DFT results

formula & system & functional & result \\
\hline
gaseous InCl(NH3)⁻ & doublet, in loosely held pieces, anion of: amminechloroindium & ωB97X-D3(BJ) & In–Cl distance 2.576 Å; In–N distance 3.316 Å \\
gaseous InCl2(OEt)⁻ & doublet, anion of: dichloro(ethoxo)indium & ωB97X-D3(BJ) & centre-to-ligand In–Cl distance 2.444 Å; In–O distance 2.051 Å; angle between two In–Cl bonds 106 °; smallest Cl–In–O valence angle 105 °; maximum Cl-In-O angle 108 ° \\
gaseous InCl3(NH3) & name: amminetrichloroindium & ωB97X-D3(BJ) & centre-to-ligand In–Cl distance 2.318 Å; In–N distance 2.275 Å; angle between two In–Cl bonds 118 °; chlorine–indium–nitrogen angle 98 ° \\
gaseous InCl2(StBu)⁺ & doublet, cation of: (tert-butanethiolato)dichloroindium & ωB97X-D3(BJ) & centre-to-ligand In–Cl distance 2.250 Å; In–S distance 2.513 Å; angle between two In–Cl bonds 139 °; smallest Cl–In–S valence angle 110 °; maximum Cl-In-S angle 111 ° \\
gaseous [InCl2(SMe)]2 & - & PBE0-D3(BJ) & In-Cl bond length (central atom to ligand) 2.324 Å; In-S bond length (central atom to ligand) 2.540 Å; intrinsic atomic orbital charge on the central In 0.81 e; Bader charge of the central In atom 1.52 e; r(M···M) between the two central atoms 3.464 Å \\
gaseous InCl2(NMe3)⁺ & singlet, cation of: dichloro(trimethylamine)indium & ωB97X-D3(BJ) & centre-to-ligand In–Cl distance 2.251 Å; In–N distance 2.184 Å; angle between two In–Cl bonds 141 °; smallest Cl–In–N valence angle 108 °; maximum Cl-In-N angle 111 ° \\